Calculated properties

We ran transition-state theory on HSE06-D3(BJ)//r²SCAN+rVV10 with a CCSD(T) cluster correction on the reaction O-H* + SiCl4 + MeNH2 → O-SiCl3* + MeNH2·HCl (first ligand exchange) on α-cristobalite SiO$_2$(101) surface with 4.9 single silanol groups/nm² (in-plane supercell area of 1.63 nm²) (remark: r2SCAN+rVV10 missed its lab check on barriers) and found that its lg(k/s⁻¹) for passage over the barrier from the adsorbed state at 100 °C is 3.6, its lg(k/s⁻¹) for passage over the barrier from the adsorbed state at 200 °C is 5.3, its lg(k/s⁻¹) for passage over the barrier from the adsorbed state at 300 °C is 6.3 and its lg(k/s⁻¹) for passage over the barrier from the adsorbed state at 400 °C is 7.0.